First-principles data

Zr$_3$CN (#148), Hf$_{Zr}$, sublattice concentration 1/18
functional: GGA-PBEsol
cell length a: 5.648 Å
unit-cell edge length c: 15.78 Å
mean dopant–neighbour distance over the 4 closest atoms: 2.265 Å
ΔV$_{atom}$/V$_{atom}$: -0.219 %